{"compound": "PdPtGe", "space_group": "P6₃mc, hexagonal", "system": "Al replacing Ge, 1 out of 12", "method": "r2SCAN+D3(BJ)", "density of states within about 0.4 eV of the Fermi level [states/eV per atom]": 0.322}
{"compound": "Sr₂CaNAs", "space_group": "Imma, orthorhombic", "system": "Bi replacing As, 1 out of 8", "method": "r²SCAN", "substitution energy [eV]": 0.40}